DFT (PBEsol) gives ordered W$_{0.6}$Mo$_{0.4}$ [C2/m, monoclinic] (+1.5% shear, axes [001] and [010]) an average nearest-neighbor distance of 2.705 Å, a shortest center-to-vertex distance in the Mo coordination polyhedron of 2.703 Å and a longest Mo–neighbour distance in the first coordination sphere of 2.742 Å.

DFT-LDA gives Cd3In2GeO8 [Cm] (-3% uniaxial strain along [100], other dimensions held) an average nearest-neighbor distance of 1.999 Å, a shortest center-to-vertex distance in the O coordination polyhedron of 1.756 Å and a longest O–neighbour distance in the first coordination sphere of 2.202 Å.

r2SCAN meta-GGA gives ordered ZnS$_{0.625}$Se$_{0.375}$ [P3m1, trigonal] (biaxially strained by +2% in the (0001) plane, cell otherwise fixed) an average nearest-neighbor distance of 2.381 Å, a shortest center-to-vertex distance in the Zn coordination polyhedron of 2.346 Å and a longest Zn–neighbour distance in the first coordination sphere of 2.477 Å.

DFT (PBE) predicts that Cd$_7$S$_5$Se$_2$ [R3m, rhombohedral] (biaxially strained by -4.5% in the (0001) plane, cell otherwise fixed) has an average nearest-neighbor distance of 2.517 Å, a shortest center-to-vertex distance in the Cd coordination polyhedron of 2.491 Å and a longest Cd–neighbour distance in the first coordination sphere of 2.602 Å.

rev-vdW-DF2 gives GeBi$_2$Sb$_2$Te$_7$ [P3m1, trigonal] (biaxially strained by +3% in the (0001) plane, cell otherwise fixed) an average nearest-neighbor distance of 3.097 Å, a shortest center-to-vertex distance in the Bi coordination polyhedron of 3.107 Å and a longest Bi–neighbour distance in the first coordination sphere of 3.314 Å.

DFT (PBE) predicts that YScAl2N4 [Pmm2] (-3% biaxial strain in the (001) plane, other dimensions held) has an average nearest-neighbor distance of 2.071 Å, a shortest center-to-vertex distance in the N coordination polyhedron of 1.992 Å and a longest N–neighbour distance in the first coordination sphere of 2.333 Å.

DFT (PBEsol) gives NaMgAs [P4/nmm, tetragonal] (biaxially strained by -2.25% in the (001) plane, cell otherwise fixed) an average nearest-neighbor distance of 2.755 Å, a shortest center-to-vertex distance in the Na coordination polyhedron of 2.940 Å and a longest Na–neighbour distance in the first coordination sphere of 3.582 Å.

DFT (PBE) predicts that RuRh [P2/m] (+2.25% biaxial strain in the (010) plane, other dimensions held) has an average nearest-neighbor distance of 2.673 Å, a shortest center-to-vertex distance in the Rh coordination polyhedron of 2.693 Å and a longest Rh–neighbour distance in the first coordination sphere of 2.834 Å.

DFT (PBEsol) gives InSbNi2O6 [R3] (-3% biaxial strain in the (0001) plane, other dimensions held) an average nearest-neighbor distance of 1.974 Å, a shortest center-to-vertex distance in the In coordination polyhedron of 2.075 Å and a longest In–neighbour distance in the first coordination sphere of 2.232 Å.

DFT (PBE) gives ordered Sn$_{0.5}$Ge$_{0.5}$Se [R$\bar{3}$m, rhombohedral] (+5.4% shear, axes [11$\bar{2}$0] and [1$\bar{1}$00]) an average nearest-neighbor distance of 2.848 Å, a shortest center-to-vertex distance in the Sn coordination polyhedron of 2.956 Å and a longest Sn–neighbour distance in the first coordination sphere of 3.041 Å.

DFT-LDA gives PbSe [Fm-3m] (on the lattice of PbS) an average nearest-neighbor distance of 2.923 Å and an avg. NN distance at the Se site (6 neighbors) of 2.923 Å.

DFT (PBEsol) gives paratellurite (tellurium dioxide) (remark: doubtful) an average nearest-neighbor distance of 1.918 Å and a minimum Te–neighbor distance d$_{min}$ of 1.918 Å.

DFT (PBE) predicts that GeC$_7$ [P$\bar{4}$3m, cubic] (biaxially strained by +1% in the (001) plane, cell otherwise fixed) has an average nearest-neighbor distance of 1.666 Å, a shortest center-to-vertex distance in the Ge coordination polyhedron of 1.835 Å and a longest Ge–neighbour distance in the first coordination sphere of 1.835 Å.

r2SCAN meta-GGA gives CSiO$_4$ [I4$_1$md, tetragonal] (+2.4% strain along the [110] axis, no transverse cell relaxation) an average nearest-neighbor distance of 1.418 Å, a shortest center-to-vertex distance in the C coordination polyhedron of 1.160 Å and a longest C–neighbour distance in the first coordination sphere of 1.160 Å.

DFT (PBE) predicts that Cs2LiSbBr6 [Amm2] (+2.25% shear strain between [001] and [100]) has an average nearest-neighbor distance of 2.923 Å, a shortest center-to-vertex distance in the Li coordination polyhedron of 2.788 Å and a longest Li–neighbour distance in the first coordination sphere of 3.231 Å.

DFT (PBEsol) predicts that rutile titanium dioxide [P4$_2$/mnm, tetragonal] (+5.4% shear, axes [110] and [001]) has an average nearest-neighbor distance of 1.935 Å, a shortest center-to-vertex distance in the Ti coordination polyhedron of 1.923 Å and a longest Ti–neighbour distance in the first coordination sphere of 1.981 Å.

DFT (PBEsol) predicts that Ba$_2$GaTaO$_6$ [P4/mmm, tetragonal] (biaxially strained by +2.4% in the (100) plane, cell otherwise fixed) has an average nearest-neighbor distance of 2.154 Å and a shortest center-to-vertex distance in the Ga coordination polyhedron of 2.004 Å.

DFT-LDA gives CoNi$_3$GeSi$_3$ [Pm, monoclinic] (biaxially strained by +2.4% in the (001) plane, cell otherwise fixed) an average nearest-neighbor distance of 2.282 Å, a shortest center-to-vertex distance in the Si coordination polyhedron of 2.261 Å and a longest Si–neighbour distance in the first coordination sphere of 2.798 Å.

DFT (PBE) predicts that Ta$_3$TiB$_4$ [Pm$\bar{3}$m, cubic] (lattice parameters set to Ta$_3$TiC$_4$ values) has an average nearest-neighbor distance of 2.224 Å and an avg. NN distance at the B site (6 neighbors) of 2.224 Å.

DFT (PBE) predicts that ordered In$_{0.5}$Al$_{0.5}$Sb [P$\bar{4}$m2, tetragonal] (lattice parameters set to GaAlSb$_2$ values) has an average nearest-neighbor distance of 2.660 Å and an avg. NN distance at the In site (4 neighbors) of 2.756 Å.

r2SCAN+D3(BJ) predicts that trigonal ReMo₃S₆Se₂ [P3m1] (+3% [11̄00]/[112̄0] shear strain) has an average nearest-neighbor distance of 2.408 Å, a shortest center-to-vertex distance in the S coordination polyhedron of 2.356 Å and a longest S–neighbour distance in the first coordination sphere of 2.421 Å.

r2SCAN meta-GGA predicts that Li$_2$Mn$_3$GaO$_8$ [R$\bar{3}$m, rhombohedral] (+1.5% shear, axes [11$\bar{2}$0] and [0001]) has an average nearest-neighbor distance of 1.920 Å, a shortest center-to-vertex distance in the O coordination polyhedron of 1.908 Å and a longest O–neighbour distance in the first coordination sphere of 2.014 Å.

PBE+D3(BJ) predicts that Sn2S3Se [P3m1] (+2% biaxial strain in the (0001) plane, other dimensions held) has an average nearest-neighbor distance of 2.641 Å, a shortest center-to-vertex distance in the S coordination polyhedron of 2.615 Å and a longest S–neighbour distance in the first coordination sphere of 2.620 Å.

r2SCAN meta-GGA gives NbTaSi [Ima2, orthorhombic] (lattice parameters set to HfTaSi values) an average nearest-neighbor distance of 2.647 Å and an avg. NN distance at the Nb site (15 neighbors) of 3.084 Å.

PBE+D3(BJ) gives tungsten disulfide [P6$_3$/mmc, hexagonal] (biaxially strained by +3% in the (0001) plane, cell otherwise fixed) an average nearest-neighbor distance of 2.429 Å, a shortest center-to-vertex distance in the S coordination polyhedron of 2.429 Å and a longest S–neighbour distance in the first coordination sphere of 2.429 Å.

DFT (PBEsol) predicts that a nanosheet of In$_2$GaSe$_3$ (+1% uniaxial strain along the shortest lattice vector, other dimensions fixed) has an average nearest-neighbor distance of 2.555 Å, a distance between the outermost atomic planes of 5.497 Å, a shortest center-to-vertex distance in the Ga coordination polyhedron of 2.458 Å and a longest Ga–neighbour distance in the first coordination sphere of 2.501 Å.

DFT (PBE) predicts that ordered CdS$_{0.25}$Se$_{0.25}$Te$_{0.5}$ [Pm, monoclinic] (+1% strain along the [010] axis, no transverse cell relaxation) has an average nearest-neighbor distance of 2.676 Å, a shortest center-to-vertex distance in the Te coordination polyhedron of 2.806 Å and a longest Te–neighbour distance in the first coordination sphere of 2.866 Å.

DFT (PBE) predicts that ordered Cs$_{0.25}$K$_{0.75}$Cl [Pm$\bar{3}$m, cubic] (biaxially strained by +1.6% in the (001) plane, cell otherwise fixed) has an average nearest-neighbor distance of 3.308 Å, a shortest center-to-vertex distance in the Cl coordination polyhedron of 3.308 Å and a longest Cl–neighbour distance in the first coordination sphere of 3.360 Å.

DFT (PBEsol) predicts that Mg5Co9As7 [P-6] (on the lattice of Mg5Co9P7) has an average nearest-neighbor distance of 2.301 Å and an avg. NN distance at the As site (9 neighbors) of 2.421 Å.

DFT (PBE) predicts that cadmium metasilicate [C2/m, monoclinic] (biaxially strained by -4.5% in the (100) plane, cell otherwise fixed) has an average nearest-neighbor distance of 1.727 Å, a shortest center-to-vertex distance in the Cd coordination polyhedron of 2.135 Å and a longest Cd–neighbour distance in the first coordination sphere of 2.740 Å.

DFT (PBEsol) predicts that FeB-type hafnium monosilicide (biaxially strained by +1.5% in the (001) plane, cell otherwise fixed) has an average nearest-neighbor distance of 2.593 Å, a shortest center-to-vertex distance in the Si coordination polyhedron of 2.485 Å and a longest Si–neighbour distance in the first coordination sphere of 2.898 Å.

DFT-LDA gives a nanosheet of CdTeMoO$_6$ (in-plane strain: +1%, biaxial) an average nearest-neighbor distance of 1.843 Å, a distance between the outermost atomic planes of 7.561 Å, a shortest center-to-vertex distance in the Mo coordination polyhedron of 1.685 Å and a longest Mo–neighbour distance in the first coordination sphere of 1.849 Å.